Calculated properties

We ran DFT (PBEsol) on the (101̄0) surface plane of hexagonal MoP (P6₃/mmc) (11.1 Å film) and found that its mean distance to the nearest neighbour is 2.389 Å, its distance between the film's outermost nuclei is 10.23 Å and its shortest distance between two atoms is 2.299 Å.